Computed values

[r2SCAN] Sr3Lu4O9 (space group R3): computed lowest direct band-gap energy E_dir = 3.807 eV
[HISS] MgHg4STe4 (space group Imm2): computed lowest direct band-gap energy E_dir = 0.635 eV, direction-averaged hole mass m_h (harmonic mean) = 0.144 m_0